LAK on r²SCAN geometries run on amorphous In-Zn oxide (In:Zn = 1:5), Zn atom (bonded to 4 O and 1 H; to 4 O without the defect; 1.93 Å from the defect) at an O vacancy holding one H (charge -1; as H on metal; the missing O was bonded to 1 In and 3 Zn; nearest metals Zn at 1.6 Å, Zn at 1.9 Å, In at 2.1 Å, Zn at 2.5 Å and Zn at 3.1 Å) (remark: such values missed their lab check; a learned potential made the glass; it may ionize in a larger cell; metals trap two of the electrons, and in HSE06 such forms are almost never as stable as charge +1; the sign means little, as η is near 1) finished: ⁶⁷Zn quadrupolar coupling constant C_Q = -23.1 MHz